compound, case, functional, shortest N(adsorbate)-Ru(surface) bond length [Å], "length of the shortest N-H···O H-bond, measured from the adsorbate H atom to the acceptor [Å]", largest Δd(C-N) on adsorption [Å], largest Δd(N-H) on adsorption [Å]
"aniline adsorbed on Ru(0001), with a quarter layer of O in hcp hollows (2×2)", "intact molecule, surface coverage 0.99 nm^-2", r2SCAN+rVV10, 2.23, 2.29, 0.041, 0.012